Computed values

With HSE06, we obtain for Ba$_{4}$Ir$_{2}$O$_{9}$ (P$\bar{3}$m1) a magnetic moment of 0.27 μB per atom.
With HSE06, we obtain for MnCo$_{4}$Ni$_{8}$ (C2/m) a magnetic moment of 1.34 μB per atom.